Compound; Symmetry; Case; Functional; Average lattice thermal conductivity at 300 K from the Boltzmann transport equation (HSE06) [W/m·K]; HSE06 Boltzmann-transport lattice thermal conductivity κl along the poorest-conducting direction at 300 K [W/m·K]; Anisotropy factor κ_lat(max)/κ_lat(min) at T = 300 K from the BTE with the HSE06 hybrid functional; HSE06-BTE average phonon linewidth normalized by frequency at 300 K [%]; Relative weight of the Wigner coherence term in κ_lat at 300 K (BTE with the HSE06 hybrid functional) [%]; experiment
CaSnO3; Pnma; temperature: 300; Boltzmann equation in the hybrid HSE06; 6.67; 6.27; 1.11; 2.06; 8.14; thermal conductivity = 0.0333 W/(cm K) (ceramic, 338.6 K, sample density 5.08 g/cm3, water absorption 0.57%, longitudinal heat flow)